Simulation summary

rev-vdW-DF2 predicts that the reaction Ru(CH2CHCH2)(CH2CHCH)(cod)* → Ru(CH2CHCH2)(cod)* + CH2CHCH* on Ru(0001) (cod: 1,5-cyclooctadiene) (remark: this method missed its lab check) has an activation energy from the adsorbed reactant of 0.71 eV.